Compound & Case & Theory & Remark & Result \\
\hline
the aqueous cleavage of the Ga-Sb bond of Ga(OH)2(H2O)-SbH2 (a cluster model of GaSb) by HCl & 3 further explicit waters, etchant at 1 mol/L, its parts already together, a path on which the metal first binds the new group & ωB97M-V/C-PCM//B3LYP-D4 & this method missed its lab check; the change with temperature is unreliable; the metal has fewer neighbors than in many solids, so may react far more easily than its film; the metal may hold too few waters; ωB97M-V's barriers on metals are below measured ones & log10 of the Eyring rate per bond in s⁻¹ (80 °C, 1 mol/L of preassociated etchant) -4.0 \\
the aqueous cleavage of the Ga-N bond of GaCl2(H2O)-NH2 (a cluster model of GaN) by OH⁻ & 3 further explicit waters, etchant at 1 mol/L, hydrolysis & PBE0-D3(BJ)/SMD//B3LYP-D4 & this method missed its lab check; the change with temperature is unreliable; the metal has fewer neighbors than in many solids, so may react far more easily than its film; the metal may hold too few waters; ωB97M-V's barriers on metals are below measured ones & log10 of the Eyring rate per bond in s⁻¹ (80 °C, 1 mol/L of etchant) 9.1 \\
GeH(GeH$_{3}$)$_{2}$-H oxidation at the Ge-H bond (Ge cluster model, oxidant: H$_{2}$SO$_{5}$, solvent: water) & 3 extra explicit H2O, preassociated etchant at 1 mol/L, concerted oxidation & PBE0-D3(BJ)/SMD//B3LYP-D4 & this method missed its lab check; the change with temperature is unreliable; B3LYP-D4 and ωB97M-V disagree, so the saddle may be misplaced; ωB97M-V's barriers for Ge and SiGe are far above those from measured etch rates & log10 of the Eyring rate per bond in s⁻¹ (80 °C, 1 mol/L of preassociated etchant) -1.9; log10 of the Eyring rate per bond in s⁻¹ (130 °C, 1 mol/L of preassociated etchant) -1.2 \\
Si-C bond-breaking step in the aqueous etch of SiF$_{3}$-CH$_{3}$ (low-k organosilicate glass cluster model) by two HF & microsolvated by 3 additional H2O, c(preassociated etchant) = 1 mol/L, associative path & DLPNO-CCSD(T)/CBS//B3LYP-D4 plus ωB97M-V/SMD solvation & this method missed its lab check; the change with temperature is unreliable & log10 of the Eyring rate per bond in s⁻¹ (80 °C, 1 mol/L of preassociated etchant) -11.1 \\
oxidation of the Si-Si bond in the silicon cluster model Si(OH)$_{3}$-SiH$_{3}$ by H$_{2}$O$_{2}$ in aqueous solution & explicit solvation by 2 extra waters, 1 molar etchant, oxidation in more than one elementary step & DLPNO-CCSD(T)/CBS//B3LYP-D4 plus ωB97M-V/SMD solvation & this method missed its lab check; the change with temperature is unreliable & log10 of the Eyring rate per bond in s⁻¹ (80 °C, 1 mol/L of etchant) -1.7 \\
SiGe cluster model Ge(SiH$_{3}$)(OH)$_{2}$-H undergoing Ge-H oxidation by aqueous HO$_{2}$⁻ & oxidation by a one-step mechanism, 1 mol dm⁻³ etchant, 3 explicit water molecules added & r2SCAN-D4/SMD//B3LYP-D4 & this method missed its lab check; the change with temperature is unreliable; ωB97M-V's barriers for Ge and SiGe are far above those from measured etch rates & log10 of the Eyring rate per bond in s⁻¹ (80 °C, 1 mol/L of etchant) 3.7 \\
Si-O acid hydrolysis of Si(OSiH$_{3}$)$_{2}$(NH$_{2}$)-OSiH$_{3}$ (SiON cluster model) by H$_{3}$O⁺(aq) & explicit solvation by 3 further H2O, 1 mol dm⁻³ etchant, by an associative mechanism & LC-ωPBE-D3(BJ)/SMD//B3LYP-D4 & this method missed its lab check; the change with temperature is unreliable & log10 of the Eyring rate per bond in s⁻¹ (80 °C, 1 mol/L of etchant) 6.7; log10 of the Eyring rate per bond in s⁻¹ (160 °C, 1 mol/L of etchant) 5.9 \\
aqueous cleavage of the Si-Si bond of SiH2(OH)-SiH2PH2 (a cluster model of phosphorus-doped silicon) by HF & explicit solvation by 3 further H2O, 1 mol dm⁻³ etchant, by an associative mechanism & r2SCAN-D4/SMD//B3LYP-D4 & this method missed its lab check; the change with temperature is unreliable & log10 of the Eyring rate per bond in s⁻¹ (80 °C, 1 mol/L of etchant) -0.9 \\
aqueous cleavage of the Ga-N bond of [Ga(OH)3-NH2]⁻ (a cluster model of GaN in an alkali) by HF with H3O⁺ & with 3 extra waters treated explicitly, 1 mol L⁻¹ preassembled etchant, metal first coordinates the incoming group & LC-ωPBE-D3(BJ)/SMD//B3LYP-D4 & this method missed its lab check; the change with temperature is unreliable; the metal has fewer neighbors than in many solids, so may react far more easily than its film; the metal may hold too few waters; ωB97M-V's barriers on metals are below measured ones & log10 of the Eyring rate per bond in s⁻¹ (80 °C, 1 mol/L of preassociated etchant) 7.2 \\
aqueous cleavage of the Si-H bond of Si-H on the dimer of a nine-atom cage cut from Si(100) and capped with H (a cluster model of silicon) by F⁻ & explicit solvation by 3 further H2O, 1 mol dm⁻³ etchant, by an associative mechanism & ωB97M-V/C-PCM//B3LYP-D4 & this method missed its lab check; the change with temperature is unreliable; B3LYP-D4 and ωB97M-V disagree, so the saddle may be misplaced; a lower path may exist & log10 of the Eyring rate per bond in s⁻¹ (80 °C, 1 mol/L of etchant) -10.0 \\
Ge-Si bond oxidation in an aqueous medium with H$_{2}$O$_{2}$ as the oxidizing agent (SiGe represented by a GeH(GeH$_{3}$)(SiH$_{3}$)-SiH$_{3}$ cluster) & explicit solvation by 3 extra waters, 1 molar etchant, oxidation in more than one elementary step & LC-ωPBE-D3(BJ)/SMD//B3LYP-D4 & this method missed its lab check; the change with temperature is unreliable; ωB97M-V's barriers for Ge and SiGe are far above those from measured etch rates & log10 of the Eyring rate per bond in s⁻¹ (80 °C, 1 mol/L of etchant) -12.8 \\
the aqueous cleavage of the Si-C bond of Si(CH2SiH3)2(OH)-CH2SiH3 (a cluster model of SiC or SiCO) by OH⁻ & 3 further explicit waters, etchant at 1 mol/L, associative path & PBE0-D3(BJ)/SMD//B3LYP-D4 & this method missed its lab check; the change with temperature is unreliable & log10 of the Eyring rate per bond in s⁻¹ (80 °C, 1 mol/L of etchant) -6.9 \\
acid hydrolysis of the Sn–O bond in the SnO$_{2}$ cluster model Sn(OH)$_{3}$-OSn(OH)$_{3}$ by aqueous H$_{3}$O⁺ & 1 further explicit water, etchant at 1 mol/L, hydrolysis & ωB97M-V/C-PCM//B3LYP-D4 & this method missed its lab check; the change with temperature is unreliable; the metal has fewer neighbors than in many solids, so may react far more easily than its film; the metal may hold too few waters; with so few waters the separated reactants lie too high, so the etchant seems too reactive; ωB97M-V's barriers on metals are below measured ones; forms with a further bridge, which can be much lower, were left out & log10 of the Eyring rate per bond in s⁻¹ (80 °C, 1 mol/L of etchant) 4.9; log10 of the Eyring rate per bond in s⁻¹ (160 °C, 1 mol/L of etchant) 6.5 \\
aqueous reaction of [B(OH)F$_{2}$-F]⁻ with OH⁻ that breaks the B–F bond & reactants plus 3 explicit H2O, etchant conc. 1 M, dissociative mechanism & PBE0-D3(BJ)/SMD//B3LYP-D4 & this method missed its lab check; the change with temperature is unreliable; continuum solvation is poor at so high a charge & log10 of the Eyring rate per bond in s⁻¹ (80 °C, 1 mol/L of etchant) -1.4 \\
Si-O scission by HF(aq) in Si(OH)$_{3}$-OAl(OH)$_{2}$(H$_{2}$O) (Al silicate cluster) & explicit solvation by 3 further H2O, 1 mol dm⁻³ etchant, by an associative mechanism & ωB97M-V/C-PCM//B3LYP-D4 & this method missed its lab check; the change with temperature is unreliable; the metal has fewer neighbors than in many solids, so may react far more easily than its film; the metal may hold too few waters; forms with a further bridge, which can be much lower, were left out & log10 of the Eyring rate per bond in s⁻¹ (80 °C, 1 mol/L of etchant) 2.1 \\
the aqueous cleavage of the Si-N bond of Si(NH2)3-NH2 (a cluster model of silicon nitride) by water & 3 further explicit waters, in pure water, associative path & PBE0-D3(BJ)/SMD//B3LYP-D4 & this method missed its lab check; the change with temperature is unreliable; ωB97M-V's Si-N barriers are far below those from measured etch rates & log10 of the Eyring rate per bond in s⁻¹ (80 °C, in pure water) 1.3; log10 of the Eyring rate per bond in s⁻¹ (160 °C, in pure water) 1.9 \\